Computed values

ScMgNiIr in F-43m
functional: r2SCAN
remark: metallic, and in good metals electrons carry most of the heat
κ_e (Wiedemann–Franz, 300 K): 96 W/(m K)
B/G: 2.30
v_l: 4.91 km s⁻¹
transverse sound velocity: 2.58 km s⁻¹
average elastic wave velocity v_m: 2.88 km s⁻¹
Debye temperature: 346 K
minimum lattice contribution to the thermal conductivity: 0.91 W/(m K)

Gd₂SiBr₂ in P3̄m1, #164
functional: r2SCAN+rVV10
density-of-states mass of conduction electrons: 1.1 m₀
effective conduction band density of states (300 K): 2.7e+19 per cm³
energy separation to the next conduction band of the same spin: 0.00 eV
hole effective mass: 1.5 m₀
valence band DOS mass: 2.4 m₀
VB effective density of states at 300 K: 9.5e+19 per cm³

SrCa2Ga2 in P4/mbm
functional: r2SCAN
average volume per atom: 30.0 Å^3/atom

Hg-1223 (HgCu₃Ca₂Ba₂O₈)
functional: HSE06
calculated smallest direct band-gap energy E_g,dir: 2.23 eV
calculated E_g^SOC: 1.37 eV

CuCsO₂ in Cmcm, #63
functional: r2SCAN
m_e* along c: 0.82 m₀
electron mass parallel to the a-axis: 9.1 m₀
b-axis electron effective mass: 46 m₀

La₄AsP₂ in Cmcm, #63
functional: r2SCAN+rVV10
average volume per atom: 29.4 Å^3/atom

Ag₇Pt₃ in Amm2, #38
functional: r2SCAN
electronic DOS at the Fermi energy: 0.29 per eV per atom

Al₂RhTi₃N in Fd3̄m, #227
functional: r2SCAN
modulus of elasticity in shear: 114 GPa
Young modulus: 283 GPa
Poisson ratio: 0.24
crystal density: 5.54 g cm⁻³
bulk modulus (K): 185 GPa
universal anisotropy index A^U: 0.02

GaNiTi₄N₂ in P6̄m2, #187
functional: r2SCAN
first-neighbor distance r(Ti–N): 2.07 Å
first-neighbor distance r(Ti–Ni): 2.59 Å
first-neighbor distance r(Ti–Ga): 2.77 Å

Y5Ir4Ag in P4/mmm
functional: r2SCAN
average volume per atom: 20.7 Å^3/atom

Mn₄Y₃CaO₁₂ in Pm, #6
functional: r2SCAN+U
d ln μ/d ln V of the magnetic moment μ: 0.25
bulk modulus (K): 180 GPa

Ti4CBi2 in I4/mmm
functional: r2SCAN
ρλ figure of merit along the worst transport axis: 66.5 ×10⁻¹⁶ Ω m²

AgPS₃ in P4₂/mnm, #136
functional: r2SCAN+rVV10 shifted to the HSE06 gap
real part of the refractive index at 589 nm with the electric field perpendicular to c: 2.40
n (E ∥ c, λ = 589 nm): 2.66

Ca2LaCu6 in P6/mmm
functional: r2SCAN
main component V_zz of the EFG tensor at Ca: -0.71 ×10²¹ V/m²
(V_xx − V_yy)/V_zz at the Ca site: 0.00
abs(C_Q) for Ca: 0.698 MHz
position of the highest-frequency peak in the calcium NQR spectrum: 0.150 MHz
main component V_zz of the EFG tensor at La: -6.33 ×10²¹ V/m²
(V_xx − V_yy)/V_zz at the La site: 0.00

Rh₂MnNa₂S₆ in C2/m, #12
functional: r2SCAN
B/G: 1.81
v_l: 4.88 km s⁻¹
transverse sound velocity: 2.75 km s⁻¹
average elastic wave velocity v_m: 3.06 km s⁻¹
Debye temperature: 342 K
minimum lattice contribution to the thermal conductivity: 0.81 W/(m K)

AuRbSe in Pmma, #51
functional: r2SCAN+rVV10
density-of-states mass of conduction electrons: 0.65 m₀
effective conduction band density of states (300 K): 1.3e+19 per cm³
energy separation to the next conduction band: 0.68 eV
hole effective mass: 0.42 m₀
valence band DOS mass: 2.4 m₀
VB effective density of states at 300 K: 9.1e+19 per cm³